Computed values

crystal  symmetry  case  theory  remark  result  expt.
Ba<sub>6</sub>Co<sub>5</sub>NbO<sub>17</sub>  P1  -  r2SCAN+U  the magnetic order is undecided  total magnetic moment per atom 0.28 μB/atom  -
β-Mn2V2O7  C2/m  -  r2SCAN+U+rVV10  -  formation energy -2.31 eV atom⁻¹  -
LaIrAl<sub>4</sub>Si<sub>2</sub>  P4/mmm  -  r²SCAN  -  modulus of rigidity 61 GPa; modulus of elasticity 154 GPa  -
diantimony trioxide (Sb<sub>2</sub>O<sub>3</sub>)  Ama2  -  PBE  -  ρ 4.32 g/cm³; formation energy ΔE<sub>cp</sub> relative to the most competing phases 6 meV/atom; cohesive energy (E<sub>coh</sub>) 4.23 eV atom⁻¹  Sb2O3 (phase not stated): density 5.7 g/cm³ (powder, relative density of pigment), cohesive energy 4.14 eV per atom (heats of formation)
LaCoSi  P4/nmm  -  PBE  -  ρ 6.23 g/cm³; formation energy ΔE<sub>cp</sub> relative to the most competing phases -71 meV/atom; cohesive energy (E<sub>coh</sub>) 5.29 eV atom⁻¹; electronic DOS g(E<sub>F</sub>) 0.45 per eV per atom  -
Mn<sub>3</sub>FeIr<sub>6</sub>  P4/mmm  double counting: fixed, kelvin: 600  PBEsol+DMFT at 600 K with a fixed double counting, paramagnetic  -  paramagnetic DMFT band gap 0.0 eV; maximum single-axis long-lived local moment of the paramagnetic phase from DMFT 3.1 Bohr magnetons; largest DMFT instantaneous on-site magnetic moment (z component) 3.37 Bohr magnetons  -
LaPt<sub>5</sub>As  P4/mmm  -  PBE  -  ρ 15.39 g/cm³; formation energy ΔE<sub>cp</sub> relative to the most competing phases 157 meV/atom; cohesive energy (E<sub>coh</sub>) 5.56 eV atom⁻¹; electronic DOS g(E<sub>F</sub>) 0.43 per eV per atom  -
RbAl<sub>2</sub>F<sub>7</sub>  P2/c  -  r²SCAN  -  total magnetic moment per atom 0.00 μB/atom  -
SrPdZrSe<sub>3</sub>  Cmcm  -  optB86b-vdW  -  formation energy -1.39 eV atom⁻¹  -
hexagonal vanadium diboride  -  -  PBE  -  total magnetic moment per atom 0.00 μB/atom  -
AcSI  P4/nmm  -  r²SCAN  -  ρ 6.30 g/cm³; formation energy ΔE<sub>cp</sub> relative to the most competing phases 8 meV/atom; cohesive energy (E<sub>coh</sub>) 4.84 eV atom⁻¹  -
EuAuAl  Pnma  -  r²SCAN  -  incompressibility 71 GPa  -
Li4NbS2Cl3  R3m  -  HSE06+D3  -  calculated energy gap 1.64 eV  -
TlAs  C2/m  -  r2SCAN+rVV10  -  ρ 8.52 g/cm³; formation energy ΔE<sub>cp</sub> relative to the most competing phases 21 meV/atom; cohesive energy (E<sub>coh</sub>) 2.71 eV atom⁻¹; electronic DOS g(E<sub>F</sub>) 0.28 per eV per atom  -
Zr4Nb8N3  P4/mmm  -  r²SCAN  -  total magnetic moment per atom 0.00 μB/atom  -
iron oxyfluoride (FeOF)  Imma  -  r2SCAN+U  -  ρ 1.96 g/cm³; formation energy ΔE<sub>cp</sub> relative to the most competing phases 247 meV/atom  FeOF (rutile, P42/mnm): density 4.53 g/cm³ (directly observed density)
V<sub>2</sub>Fe<sub>8</sub>C  Cmmm  -  r²SCAN  -  incompressibility 172 GPa  -
K2P3  Fmmm  -  evGW0 from r2SCAN  -  smallest direct gap from eigenvalue self-consistent GW0 2.12 eV  -
Cs<sub>3</sub>NiSiO<sub>5</sub>  Cc  -  r2SCAN+U  -  total magnetic moment per atom 0.00 μB/atom  -
KGaSn<sub>2</sub>Se<sub>6</sub>  P1  -  r2SCAN+rVV10  -  mean atomic volume 29.7 Å^3/atom  -
RbTlCa<sub>2</sub>F<sub>6</sub>  Fm-3m  -  DD-r2SCANH with spin-orbit coupling  -  offset of the lowest direct gap above the band gap computed with DD-r²SCANH 0.00 eV  -
La<sub>2</sub>CuTiO<sub>6</sub>  P2<sub>1</sub>/c  -  r²SCAN  -  largest site-resolved magnetic moment 0.54 Bohr magnetons; volume magnetization μ<sub>0M</sub> 0.00 T; magnetic energy difference ΔE = E<sub>other</sub> − E<sub>FM</sub> (lowest-energy other order) -109.9 meV per magnetic atom  -
AgIn<sub>2</sub>AsSe<sub>2</sub>  I-4m2  -  r2SCAN+rVV10  -  total magnetic moment per atom 0.00 μB/atom  -
WMoO<sub>6</sub>  P2<sub>1</sub>/c  -  r²SCAN  -  ρ 5.80 g/cm³; formation energy ΔE<sub>cp</sub> relative to the most competing phases 4 meV/atom; cohesive energy (E<sub>coh</sub>) 6.02 eV atom⁻¹  -